First-principles data

Within rev-vdW-DF2, the decomposition of surface-bound HCHO to surface-bound CH2 and oxygen adatom on Rh(111) (remark: not checked against measurements) is found to have a Δ_rE for separately adsorbed species of -0.33 eV.
An ordered monolayer of the amine C18H39N (R-NH2 → RNH2*, R = octadecyl) on bare TiN(100) (4.48 molecules per nm², 2 per cell) was studied in rev-vdW-DF2 (remark: this kind of calculation missed its lab check; such changes were mostly too negative), where its work function change upon coating equals -1.65 eV.
The reaction O-[C3H9Si]* + HfCp(NMe2)3 → O-Hf(C5H5)(NMe2)2* + [C3H9Si]NMe2 (HfCp(NMe2)3 = (cyclopentadienyl)tris(dimethylamido)hafnium) at a full inhibitor layer of (dimethylamino)trimethylsilane (bound by SiMe3(NMe2) + H* → SiC3H9* + C2H7N; 2.8 per nm²) on amorphous SiO2 with 4.1 OH per nm² (1.45 nm² cell, gas at 10 Pa) was studied in transition-state theory on rev-vdW-DF2//r²SCAN+rVV10 (remark: not checked against measurements; an unconfirmed saddle; one patch of a glass that a learned potential made; the slab has a lower form; with estimated vibrations), where its decadic logarithm of the rate coefficient in s⁻¹ for reaction out of the adsorbed state at 250 °C equals -17.4.
A Si atom (in H7NSi3; bonded to 3 H and N) of reacted trisilylamine (split into H7NSi3 (on Ni and Si), H (on Si) and H (on Ni)) on clean NiSi(010) surface (indexed in Pnma with b as the shortest axis) (coverage 0.89 per nm²) was studied in r²SCAN ΔSCF on r²SCAN+rVV10 geometries (remark: not checked against measurements; the thin slab distorts; the surface is metastable, as it has a lower form; other products may be lower), where its Si 2p3/2 XPS chemical shift vs. Si bonded to 3 H and N in the free SiH3(NSi2H6) molecule, corrected by adding the work function of the surface without the adsorbate equals -1.16 eV, its initial-state part of the Si 2p3/2 shift (relative to Si bonded to 3 H and N in gaseous SiH3(NSi2H6), after adding the adsorbate-free surface's work function) equals 0.95 eV and its final-state (screening) part of the Si 2p3/2 shift (relative to Si bonded to 3 H and N in gaseous SiH3(NSi2H6), after adding the adsorbate-free surface's work function) equals -2.11 eV.
Within scalar-relativistic PBE0, an isolated neutral S–Ar atom pair (lowest electronic state found, relative to the separate atoms) (remark: not checked against measurements) is found to have a pair interaction energy at an interatomic distance of 0.45 Å of 938.4 eV, a pair interaction energy at an interatomic distance of 0.5 Å of 703.9 eV, a pair interaction energy at an interatomic distance of 0.6 Å of 428.0 eV, a pair interaction energy at an interatomic distance of 0.7 Å of 281.8 eV, a pair interaction energy at an interatomic distance of 0.8 Å of 191.5 eV and a pair interaction energy at an interatomic distance of 0.9 Å of 127.7 eV.
the decomposition of surface-bound CH3CH2CH2 to surface-bound CH3CHCH2 and hydrogen adatom on Ru(10-15) was studied in rev-vdW-DF2, where its C-H bond length in the transition state (breaking bond) equals 1.44 Å, its magnitude of the TS imaginary frequency with the slab atoms held fixed equals 695 1/cm, its net charge on the adsorbate at the saddle point (Bader partitioning) equals -0.22 e and its ZPE(TS) − ZPE(reactant state) equals -0.09 eV.
Within HSE06, interstitial tantalum in monoclinic hafnium oxide [P2_1/c] (charge 0, spin 1/2, about C1 symmetry, nucleus: Hf with 7 O at 2.12 to 2.26 Å and 1 Ta at 2.64 Å, 2.64 Å from the atom with the most spin) (remark: hardly checked against measurements for such a metal; the orbital term is left out, and may be large; the isotropic part lacks core polarization) is found to have an A_iso(¹⁷⁷Hf) of 78.3 MHz and a ¹⁷⁷Hf dipolar HFC A_dip (A∥ = A_iso + 2A_dip) of 11.4 MHz.
the gas-phase reaction SiH3OCH(CH2N(CH3)2)(CH3) → SiHOCH(CH2N(CH3)2)(CH3) + H2 was studied in rev-vdW-DF2//PBE0-D3(BJ) (remark: the same calculation in ωB97M-V missed its lab check on main-group barriers), where its activation enthalpy of an individual reaction step at 298 K equals 223.1 kJ/mol.
Within HSE06-D3(BJ)//r²SCAN+rVV10, the reaction Ge2H6 → GeH2(GeH3)* + H* on buckled-dimer p(2×2) phase of the clean Si0.5Ge0.5 (100) face (1.22 nm² cell) (remark: r2SCAN+rVV10 missed its lab check on barriers; a lower path may exist; one random arrangement of the alloy) is found to have a reaction barrier from the adsorbed state of 0.36 eV and a ΔE_TS (vs. separated reactants) of -0.54 eV.
SiH2Cl2/δ-Ni2Si(100) (Ni-terminated, axes b < a < c) was studied in detailed balance with unit sticking on rev-vdW-DF2 (remark: this method missed its lab check on binding energies), where its log10 k_des(200 °C) in s⁻¹ equals -2.7, its log10 k_des(300 °C) in s⁻¹ equals 0.7 and its log10 k_des(400 °C) in s⁻¹ equals 3.0.
Within optB88-vdW//rev-vdW-DF2, dissociation of adsorbed SiH3Cl into adsorbed SiH3 and an adsorbed Cl atom on Si-terminated IrSi(011) (axes b < a < c) (remark: not checked against measurements) is found to have a Δ_rE for separately adsorbed species of -1.47 eV.
Within r²SCAN, an O atom (bonded to 2 In and 2 Zn; 2.51 Å from the defect) at an O vacancy (charge 0; the missing O was bonded to 2 In and 1 Zn; nearest metals In at 1.8 Å, In at 1.9 Å, Zn at 2.0 Å, Ga at 3.0 Å and Zn at 3.4 Å) in InGaZnO4 (amorphous, quench rate = 3 K/ps) (remark: such values missed their lab check; a learned potential made the glass) is found to have a nuclear quadrupole coupling constant C_Q of ¹⁷O of -4.56 MHz and an EFG asymmetry parameter η of 0.81.
Hafnium incorporated on the silicon sublattice in 4H-silicon carbide (on the 2a site with 4 C neighbours at a mean 1.88 Å) was studied in r²SCAN with HSE06 band edges, where its stable dopant charge state q (the only one) equals 0.00 e.
H2 adsorbed on a full inhibitor layer of butanethiol (bound by BuSH + OH* → C4H9S* + H2O; 2.7 per nm²) on amorphous TiO2 with 4.1 OH per nm² (1.46 nm² cell) was studied in r²SCAN+rVV10 (remark: one patch of a glass that a learned potential made), where its Δμ per cell on adsorption (positive for positive end outward) equals -0.01 e Å, its adsorption-energy ZPE correction equals 0.05 eV and its harmonic adsorption entropy at 250 °C and 1 bar equals -74 J/(mol K).
The reaction SiMe2Cl2 → SiC2H6* + Cl* + Cl* (in which further bonds part too; SiMe2Cl2 = dichlorodimethylsilane) on bare W(110) (1.13 nm² cell) was studied in rev-vdW-DF2//r²SCAN+rVV10 (remark: r2SCAN+rVV10 missed its lab check on barriers), where its reaction barrier from the adsorbed state equals 0.38 eV and its ΔE_TS (vs. separated reactants) equals -0.31 eV.
GaCl3 on wurtzite-type ZnO(10-10) bearing 3.0 singly coordinated OH, 3.0 bridging OH and 3.0 molecular H2O per nm² (coverage 0.75 per nm², intact) was studied in r²SCAN+rVV10 (remark: a bond of the surface opens), where its E_def,surf equals 0.91 eV, its adsorbate deformation energy equals 0.55 eV, its interaction energy of the deformed adsorbate and surface equals -3.59 eV, its non-local van der Waals contribution to the adsorption energy equals -0.35 eV, its adsorption ΔZPE equals 0.02 eV and its ω_max of the adsorbate (harmonic) equals 412 1/cm.
Within r²SCAN, an O atom (bonded to 1 In, 2 Ga and 1 Zn; 3.75 Å from the defect) at interstitial H (charge +1; as a hydroxyl; nearest metals Zn at 2.4 Å, Zn at 2.5 Å, Ga at 2.6 Å, Zn at 2.7 Å and In at 2.7 Å) in amorphous indium gallium zinc oxide with an atomic ratio of In:Ga:Zn = 1:3:2 (remark: such values missed their lab check; a learned potential made the glass) is found to have a nuclear quadrupole coupling constant C_Q of ¹⁷O of -1.63 MHz and an EFG asymmetry parameter η of 0.10.
the gas-phase reaction Rh(EtCp)(chd) → Rh(cyclo[CH2CHCHCHCHCH]) + EtCpH (EtCpH: 1-ethylcyclopentadiene, chd: 1,3-cyclohexadiene) was studied in r²SCAN+rVV10//PBE0-D3(BJ) (remark: not checked against measurements; a ground state's spin is unsure), where its 298 K enthalpy of reaction equals 366.4 kJ/mol.
gaseous Ta(NtBu)(NMe2)⁺ (doublet, cation of: (tert-butylimido)(dimethylamido)tantalum) was studied in ωB97X-D3(BJ), where its shortest centre–ligand Ta–N bond distance equals 1.722 Å, its center-to-ligand d_max(Ta–N) equals 1.893 Å and its N–Ta–N angle equals 103 deg.
extra H atom at an interstitial site near the amorphous HfO2/amorphous InGaZnO4 interface (3.3 Å into the amorphous HfO2 from interface 2, bonded to 1 O at charge +1, bonded to 1 Hf + 1 In at charge -1) was studied in TASK (remark: one site in one model; shallow levels aren't counted), where its most stable charge state over the full E_F range of the a-InGaZnO4 bandgap equals 1 e.
Within optB88-vdW//r²SCAN+rVV10, trimethoxy(propyl)silane adsorbed on amorphous MoO3 surface bearing 4.1 OH groups per square nanometer, a model of the native oxide on Mo metal (1.46 nm² cell) (remark: not checked against measurements; one patch of a glass that a learned potential made) is found to have a molecular adsorption energy, E(surface + molecule) − E(surface) − E(molecule) of -1.21 eV.
the surface reaction MoO2Br2(ads) + Al(ads) → MoO2Br(ads) + AlBr(ads) on Mo(321) was studied in r²SCAN+rVV10//rev-vdW-DF2 (remark: this method puts whole depositions too far uphill), where its Δ_rE for separately adsorbed species equals -0.14 eV.
The band of the Si-F stretch of F bonded to Si (mixed with the motion of the slab's own bonds; 9 modes per cell) on β-Si3N4(0001) with 6.0 F and 6.0 NH per nm² (1.5 nm² cell) was studied in rev-vdW-DF2, where its d_avg of the bonds involved in the stretching mode equals 1.614 Å.
A free-standing 1.78 nm thick (11-20) film of Os [P63/mmc] (13 atomic layers, 300 K, current along [1-100]) was studied in r²SCAN (remark: not checked against measurements; the relaxation wasn't fully converged; magnetic here, unlike the bulk, perhaps spuriously; functionals differ widely on its moments), where its ballistic conductance per unit width at E − E_F = -0.2 eV equals 13.7 G₀/nm, its ballistic conductance per unit width at E − E_F = -0.1 eV equals 13.7 G₀/nm, its ballistic conductance per unit width at E − E_F = +0.1 eV equals 13.8 G₀/nm and its ballistic conductance per unit width at E − E_F = +0.2 eV equals 16.3 G₀/nm.